Experiment gives La2S3 (Pnma) a Debye temperature of 317 K (α). We ran r2SCAN+rVV10 on La2S3 in Pnma and found that its Pugh's ratio B/G is 2.09, its v_l is 5.03 km s⁻¹, its transverse wave speed c_T is 2.72 km s⁻¹, its Debye-averaged speed of sound is 3.03 km s⁻¹, its Debye temperature is 309 K and its minimal lattice thermal conductivity (k_min) is 0.68 W/m·K.